Calculated properties

## hexagonal AlSc3 (P6_3/mmc)
r2SCAN results
shear modulus: 45 GPa
Young's modulus: 111 GPa

## CoSeS (P213)
r2SCAN results
shear modulus: 61 GPa
Young's modulus: 153 GPa